formula	system	method	remark	result
gaseous WOBr	-	PBE0-D3(BJ)	-	distance from the W center to the coordinated Br atom 2.437 Å; distance from the W center to the coordinated O atom 1.68 Å; intrinsic atomic orbital (IAO) charge on the central W 0.96 e; Bader charge of the central W atom 1.46 e
TS of the silylation WBr5(g) + SiH4(g) → W(SiH3)Br4(g) + HBr(g)	on the S = 1/2 spin surface	ωB97X-D3(BJ)	a structure keeps a stray imaginary mode	W-Br distance (breaking bond) 3.03 Å; Mayer bond index of the breaking W···Br bond 0.34; H-Si distance (breaking bond) 2.07 Å; Mayer bond index of the breaking H···Si bond 0.08; distance between the W and Si atoms of the bond being made 2.62 Å; BO_Mayer(W–Si) of the forming bond 0.86